According to PBEsol, the band of the rock of CH2 bonded to C and N (mixed with the rock of CH3 bonded to C; one mode per cell) at the reacting site after the step O-H* + (O)2Hf(NEtMe)2* → (O)3Hf(NEtMe)* + HNEtMe (earlier: Hf(NEtMe)4 binds at O-H and loses NEtMe as HNEtMe, then the grafted group loses NEtMe as HNEtMe to another O-H) on SiO2 (amorphous, surface OH: 4.1 nm⁻²) (lateral cell size 1.5 nm²) (remark: not checked against measurements; one small patch, and a learned potential made the glass; the product may have lower forms; rough, from few k-points) has a per-cell infrared absorption intensity summed over x and y in the surface plane of 1.6 km/mol.